Simulation summary

[HSE06] theta-Al2O3 [C2/m], vacancy of Al, in its lowest form at each charge (remark: the supercell may bias an open shell's anisotropy; not checked against measurements): thermodynamic transition level ε(-1/-2) relative to the valence band maximum at a hydrostatic volumetric strain of -1.5% = 1.871 eV, thermodynamic transition level ε(-1/-2) relative to the valence band maximum at a hydrostatic volumetric strain of +1.5% = 1.832 eV, Fermi level above E_V at which the stable charge state changes between -1 and -2, with -2% biaxial strain in the (001) plane = 1.739 eV, Fermi level above E_V at which the stable charge state changes between -1 and -2, with +2% biaxial strain in the (001) plane = 1.878 eV, thermodynamic transition level ε(-1/-2) relative to the valence band maximum, uniaxial stress along [100] giving -1% strain = 1.901 eV, thermodynamic transition level ε(-1/-2) relative to the valence band maximum, uniaxial stress along [100] giving +1% strain = 1.796 eV
[HSE06] monoclinic HfO2 [P21/c], Li on Hf's site, in its lowest form at each charge (remark: not checked against measurements): thermodynamic transition level ε(-1/-3) relative to the valence band maximum at a hydrostatic volumetric strain of -1.5% = 1.766 eV, thermodynamic transition level ε(-1/-3) relative to the valence band maximum at a hydrostatic volumetric strain of +1.5% = 1.676 eV, Fermi level above E_V at which the stable charge state changes between -1 and -3, with -2% biaxial strain in the (001) plane = 1.901 eV, Fermi level above E_V at which the stable charge state changes between -1 and -3, with +2% biaxial strain in the (001) plane = 1.616 eV, thermodynamic transition level ε(-1/-3) relative to the valence band maximum, uniaxial stress along [100] giving -1% strain = 1.752 eV, thermodynamic transition level ε(-1/-3) relative to the valence band maximum, uniaxial stress along [100] giving +1% strain = 1.689 eV